According to rev-vdW-DF2, a ZrSi<sub>2</sub>(1 1 0) slab (Cmcm) (outer planes as cut: Si/Zr/Zr/Si at depths of 0.0/0.5/1.3/1.8 Å, axes: 3.7 × 14.8 × 3.7 Å) (remark: not checked against measurements) has an E<sub>vac</sub> − E<sub>F</sub> of 4.38 eV. Measurements on ZrSi2 (Cmcm) find a work function of 3.9 eV (approximate mid-value of reported values).